Computed values

tetragonal Ta8CuAuGa2 (space group P422), superlattice period 1 + 1 by r2SCAN meta-GGA => energy of formation -0.13 eV per atom
Ti3Sn (space group Pm-3n) by HSE06 hybrid DFT => energy of formation -0.28 eV per atom
monoclinic Cu5Au5Sn2 (space group P2), superlattice period 1 + 1 by HSE06 hybrid DFT => energy of formation -0.07 eV per atom
Pd2B (space group Pnnm) by MACE-MPA-0 (machine-learned potential) => energy of formation -0.27 eV per atom
orthorhombic ordered Ta0.5Nb0.5N (space group Pmm2), superlattice period 1 + 1 by SCAN+rVV10 (remark: doubtful: it includes the strain energy of another functional's geometry) => energy of formation -1.39 eV per atom
monoclinic BiTaO4 (space group P2/c) by r2SCAN meta-GGA => energy of formation -2.43 eV per atom
SrCaMg2Cu4 (space group P4/mmm), 1 + 1 superlattice by HSE06 hybrid DFT (remark: doubtful: it includes the strain energy of another functional's geometry) => energy of formation -0.01 eV per atom
cubic MoMnCoGa (space group F-43m) by RPA@PBEsol (remark: doubtful: it includes the strain energy of another functional's geometry) => energy of formation -0.05 eV per atom
RuNiPt4 (space group Amm2) by DFT (PBEsol) => energy of formation 0.05 eV per atom
Au2Ga (space group I4/mmm) by RPA@r2SCAN (remark: doubtful: it includes the strain energy of another functional's geometry) => energy of formation -0.08 eV per atom
tetragonal LaZnGa2Ge (space group I4mm) by MS1 (remark: doubtful: it includes the strain energy of another functional's geometry) => energy of formation -0.51 eV per atom
Sr3Zn (space group P4/mmm) by r2SCAN meta-GGA => energy of formation -0.08 eV per atom